Calculated properties

The reaction N-H* + Si2H6 → N-SiH3* + SiH4 (first ligand exchange) on β-Si3N4(0001) surface with 6.0 NH2/nm² and 6.0 NH/nm² (1.50 nm² slab cell) was studied in RPBE//r2SCAN+rVV10 (remark: not checked against measurements), where its adsorption energy of the reactant before it reacts (negative values mean binding) equals 0.45 eV, its E_rxn (separated products vs. separated reactants) equals -0.28 eV, its energy of reaction from isolated reactants to adsorbed products, before any product desorbs equals -0.03 eV and its desorption energy E_des (gaseous product) equals -0.25 eV.
The etch step (*C)3SiH + I(g) → (*C)3Si• + HI(g) (I• taking H) on 4H-SiC(0001) with a monolayer of H (one on each outermost Si atom) (periodic slab with a lateral area of 0.98 nm²) was studied in HSE06-D3(BJ)//r2SCAN+rVV10 with a ωB97M-V cluster correction (remark: not checked against measurements; on the hexagonally stacked one of this polytype's two terraces; without the halogen atom's spin-orbit coupling), where its ΔE_ads prior to reaction (< 0 when bound) equals -0.28 eV and its energy of reaction for infinitely separated reactants and products equals 0.85 eV.
The reaction O-WCl4* + GeH4 → O-WHCl3* + GeH3Cl (ligand swap with a co-reactant; following O-H* + WCl5 → O-WCl4* + HCl; the grafted W is bonded to one O and one OH of the surface) on alpha-cristobalite SiO2 (101) surface, single silanol coverage 4.9 /nm² (1.63 nm² slab cell) was studied in RPBE//r2SCAN+rVV10 (remark: not checked against measurements), where its adsorption energy of the reactant before it reacts (negative values mean binding) equals -0.01 eV, its E_rxn (separated products vs. separated reactants) equals -0.17 eV, its energy of reaction from isolated reactants to adsorbed products, before any product desorbs equals 0.26 eV and its desorption energy E_des (gaseous product) equals -0.43 eV.
The etch step NF3(g) → F (on 1 Ti) + NF2 (on 1 Ti) (NF3 breaking its N-F bond) on bare TiC(100) (1.21 nm² cell) was studied in RPBE//r2SCAN+rVV10 (remark: not checked against measurements), where its ΔE_ads before reaction (negative if bound) equals 0.17 eV.
The reaction GeH4(g) → GeH3* + H* (dissociative adsorption) at the two atoms of one dimer (bare Si and bare Si) on Si(001)-(2×1) with all other surface sites capped by Cl (2.36 nm² slab cell) was studied in HSE06-D3(BJ)//r2SCAN+rVV10 with a ωB97M-V cluster correction (remark: not checked against measurements), where its adsorption energy of the reactant before it reacts (negative values mean binding) equals -0.67 eV and its reaction energy ΔE, separated reactants → product equals -2.61 eV.
The etch step (*Ge)2SiF2 + HF(g) → (*Ge)SiF3 + *GeH (HF breaking the Si-Ge back bond; once the site has reacted with 1 HF) on Si0.5Ge0.5(100)-(2×1), with one H on each dimer atom (at a site where one Si atom starts bonded to F at 1.60, F at 1.60, Ge at 2.37, Ge at 2.37 Å, 1.22 nm² cell) was studied in RPBE//r2SCAN+rVV10 (remark: not checked against measurements; one random arrangement of the alloy), where its ΔE_ads before reaction (negative if bound) equals 0.03 eV and its ΔE_rxn (separated reactants → product) equals -0.64 eV.
The ligand transfer F* + SiCl4 → Cl* + SiFCl3, which hands Cl to a top Zn atom (originally bonded to 4 F and 1 O; already with 1 Cl in place of as many F) on fluorinated ZnO(10-10) in the wurtzite structure, 11.9×10¹⁴ F/cm² (lateral cell area of 1.34 nm²) was studied in HSE06-D3(BJ)//r2SCAN+rVV10 (remark: not checked against measurements; the surface is metastable, as it has a lower form), where its ΔE_ads before reaction (negative if bound) equals -0.57 eV, its reaction energy at infinite separation of both reactants and products equals -0.99 eV, its energy of reaction from the isolated reactants to the adsorbed products, without desorption equals -1.52 eV and its desorption energy of the product molecule equals 0.53 eV.
Within HSE06-D3(BJ)//r2SCAN+rVV10, the ligand transfer F* + SiCl3(CH3) → Cl* + SiFCl2(CH3), which hands Cl to a top Hf atom (originally bonded to 5 F and 3 O) on fluorinated m-HfO2(-111) with 18.3 F/nm² (lateral cell area of 1.31 nm²) (remark: not checked against measurements; the starting site has a lower form; the surface is metastable, as it has a lower form) is found to have a ΔE_ads before reaction (negative if bound) of -0.60 eV, an energy of reaction from the isolated reactants to the adsorbed products, without desorption of -0.35 eV and a ΔE (separated reactants → separated products, most stable surface structure found) of -0.14 eV.
Within RPBE//r2SCAN+rVV10, the reaction SiMe3(NMe2) → SiMe3* + NMe2* (dissociative adsorption) on bare anatase TiO2(101) (1.16 nm² cell) (remark: not checked against measurements) is found to have an adsorption energy of the reactant before it reacts (negative values mean binding) of 0.48 eV and a reaction energy ΔE, separated reactants → product of 0.71 eV.
Within RPBE//r2SCAN+rVV10, the etch step CH3Cl(g) → CH3 (on 3 Cu) + Cl (on 3 Cu) (CH3Cl breaking its C-Cl bond) on bare Cu(111) surface (lateral cell area of 0.88 nm²) (remark: not checked against measurements) is found to have a ΔE_ads before reaction (negative if bound) of 0.26 eV and a ΔE_rxn (separated reactants → product) of -0.20 eV.
The reaction O-AlCl2* + H2O → O-AlCl(OH)* + HCl (co-reactant's ligand exchange; following O-H* + AlCl3 → O-AlCl2* + HCl; the grafted Al is bonded to one O and one OH of the surface) on amorphous InGaZnO4 with 6.9 OH per nm² (1.16 nm² cell) was studied in RPBE//r2SCAN+rVV10 (remark: not checked against measurements; one patch of a glass that a learned potential made), where its adsorption energy of the reactant before it reacts (negative values mean binding) equals -0.30 eV, its E_rxn (separated products vs. separated reactants) equals 0.39 eV, its reaction energy at the most stable site found, from separated reactants to separated products equals 0.30 eV, its energy of reaction from isolated reactants to adsorbed products, before any product desorbs equals 0.25 eV and its desorption energy E_des (gaseous product) equals 0.13 eV.
Within ωB97M-V//r2SCAN+rVV10, the reaction O-H* + SiMe3(NMe2) → O-SiMe3* + HNMe2 (first ligand exchange) on hydroxylated α-Al2O3(1-102), with 4.1 terminal OH and 4.1 bridging OH per nm² (1.22 nm² slab cell) (remark: not checked against measurements; other bonds change too) is found to have an adsorption energy of the reactant before it reacts (negative values mean binding) of -0.83 eV, an E_rxn (separated products vs. separated reactants) of -1.05 eV, an energy of reaction from isolated reactants to adsorbed products, before any product desorbs of -1.66 eV and a desorption energy E_des (gaseous product) of 0.60 eV.
Within rev-vdW-DF2//r2SCAN+rVV10, the ligand transfer F* + Hacac → acac* + HF, which hands acac to a top Al atom (originally bonded to 4 F and 2 O) on amorphous AlOF (1.39 nm² cell) (remark: not checked against measurements; one site of one small amorphous model; the starting site has a lower form) is found to have a ΔE_ads before reaction (negative if bound) of -1.16 eV and a ΔE (separated reactants → separated products, most stable surface structure found) of -0.55 eV.
The ligand transfer F* + Si(CH3)3(NMe2) → NMe2* + SiF(CH3)3, which hands NMe2 to a top In atom (originally bonded to 3 O and 3 F) on fluorine-terminated bixbyite-type In2O3(111) with a F surface density of 3.4 nm⁻² (lateral cell area of 1.78 nm²) was studied in HSE06-D3(BJ)//r2SCAN+rVV10 (remark: not checked against measurements), where its ΔE_ads before reaction (negative if bound) equals -1.01 eV, its energy of reaction from the isolated reactants to the adsorbed products, without desorption equals 0.11 eV and its ΔE (separated reactants → separated products, most stable surface structure found) equals -0.37 eV.
The ligand transfer O* + SF4 → O-SF3* + F*, which hands F to a top Mo atom (originally bonded to 6 O) on bare (010) surface of α-MoO3 (lateral cell area of 1.29 nm²) was studied in rev-vdW-DF2//r2SCAN+rVV10 (remark: not checked against measurements; the slab may be too thin), where its ΔE_ads before reaction (negative if bound) equals -0.23 eV, its ΔE_rxn (separated reactants → product) equals 0.39 eV and its energy of reaction at the most stable site found, referenced to the separated reactants equals 0.29 eV.
The reaction AsH3(g) + Cl* → AsH2* + HCl(g) (exchange with a surface group; the two bonds swap partners) at a surface Ge atom on (111) face of germanium capped with chlorine atoms (1.25 nm² slab cell) was studied in HSE06-D3(BJ)//r2SCAN+rVV10 with a CCSD(T) cluster correction (remark: not checked against measurements), where its adsorption energy of the reactant before it reacts (negative values mean binding) equals -0.15 eV, its E_rxn (separated products vs. separated reactants) equals -0.22 eV, its energy of reaction from isolated reactants to adsorbed products, before any product desorbs equals -0.38 eV and its desorption energy E_des (gaseous product) equals 0.17 eV.
Within HSE06-D3(BJ)//r2SCAN+rVV10, the etch step *NH + HF(g) → F (on 1 Ga) + *NH-H (HF splitting its H-F bond; once the site has reacted with 1 HF) on uncovered GaN (10-10) crystal face (periodic slab with a lateral area of 0.99 nm²) (remark: not checked against measurements) is found to have a ΔE_ads prior to reaction (< 0 when bound) of -1.11 eV and a ΔE (separated reactants → product) of -1.34 eV.
Within rev-vdW-DF2//r2SCAN+rVV10, the reaction CBr4(g) → CBr3* + Br* (dissociative adsorption; CBr3 goes to the As atom and Br to the Ga atom) at the two atoms of one dimer (bare Ga and bare As) on clean GaAs(001)-c(4×4)α (the dimer is the middle one of its block, 1.28 nm² cell) (remark: not checked against measurements) is found to have an adsorption energy of the reactant before it reacts (negative values mean binding) of -0.71 eV and a reaction energy ΔE, separated reactants → product of -1.83 eV.